First-principles data

| Compound | Case | Theory | Average nearest-neighbor distance ⟨d$_{NN}$⟩ [Å] | Shortest N–X distance (X in the first shell) [Å] | Longest N–neighbour distance in the first coordination sphere [Å] |
|---|---|---|---|---|---|
| δ′-dititanium nitride | (001)-plane biaxial strain: +1.6%, cell clamped out of plane | PBE | 2.049 | 2.049 | 2.114 |